formula & symmetry & system & functional & remark & result & observed \\
\hline
CaLa & P4/mmm & - & r2SCAN+D4 & doubtful: the cell and its end members may not have kept one structure & enthalpy of mixing ΔH$_{mix}$ with respect to pure Fm$\bar{3}$m calcium and Fm$\bar{3}$m lanthanum 130.3 meV/atom & - \\
GaAl$_{2}$P$_{3}$ & I$\bar{4}$m2 & with the lattice vectors of GaAl$_{2}$As$_{3}$ & DFT (PBEsol) & - & calculated minimum direct band gap 1.534 eV & - \\
zinc-blende AlAs & F-43m & -0.8% biaxial strain in the (110) plane & DFT (PBEsol) & - & Poisson's ratio ν$_{H}$ in the Hill approximation 0.275; speed of sound (longitudinal, polycrystalline) 5.863 km s⁻¹; aggregate shear-wave velocity V$_{S}$ 3.267 km s⁻¹; elastic-constant Debye temperature T$_{D}$ 383.2 K & unstrained AlAs (F-43m): Poisson's ratio = 0.27, longitudinal speed of sound = 5.7 km/s (approximate, derived from GaAs/AlAs superlattice line frequencies with elastic model, along growth axis, Raman folded acoustic phonons), Debye temperature = 416 K (single crystal) \\
TiWMoAl & F-43m & - & DFT (PBEsol) & - & bulk modulus 205 GPa & - \\